Computed values

TASK run on hydrogen interstitial close to the amorphous HfO2/amorphous In3GaZn2O8 interface, 1.7 Å deep in the amorphous HfO2 measured from interface #1, number of bonds: 1 to O for charge +1 e, 1 to In and 1 to Zn for charge -1 e (remark: one site in one model; its depth differs with its charge; the same calculation in HSE06 missed its lab check) finished: (+1/-1) charge transition level above the VBM of amorphous In3GaZn2O8 = 1.99 eV
TASK run on interstitial H near the interface of amorphous Al2O3 on amorphous In3GaZn2O8, 0.2 Å into the amorphous Al2O3 from interface 2, bonded to 1 O at charge +1, bonded to 1 Ga at charge -1 (remark: one site in one model; a metastable level in HSE06; the H stays a proton, with its electrons on the stack's own atoms; the same calculation in HSE06 missed its lab check) finished: (0/-1) charge transition level above the VBM of amorphous In3GaZn2O8 = 1.31 eV